Formula  System  Functional  Remark  Result
polar orthorhombic (Pca21) HfO2 with Ce on 12.5% of the cation sites, with the dopants filling adjacent cation planes in turn, normal to the polar phase's c axis  stress-free, Hf28Ce4O64 cell, uniform polarization reversal with the polar and spacer layers swapping roles  r²SCAN+rVV10  another path to the same state is lower  volume per cation site at the transition state 36.22 Å³; theoretical energy gap (at the transition state) 2.39 eV
polar orthorhombic (Pca21) ZrO2 with La on 12.5% of the cation sites and compensating vacancies on 3.12% of the O sites, with the dopants filling adjacent cation planes in turn, normal to the polar phase's b axis  stress-free, Zr28La4O62 cell, uniform polarization reversal with oxygen crossing the cation planes, through Pbcm  r²SCAN+rVV10  includes an atom's hop to another site  volume per cation site at the transition state 34.80 Å³; theoretical energy gap (at the transition state) 3.73 eV
polar orthorhombic HfO2 with Te substituting for 12.5% of the cations  σ = 0, Hf28Te4O64 SQS (one configuration), homogeneous P reversal through P4_2/nmc  r²SCAN+rVV10  the tetragonal structure is distorted  volume per cation site at the transition state 34.40 Å³; theoretical energy gap (at the transition state) 3.59 eV
wurtzite-type GaN with beryllium substituted on 16.7% and titanium on 16.7% of the cation sites  cell and ions relaxed to zero stress, single Ga32Be8Ti8N48 SQS cell  r²SCAN+rVV10  -  unit-cell volume per cation site 21.67 Å³; c/a ratio 1.608; average internal structural parameter u 0.3797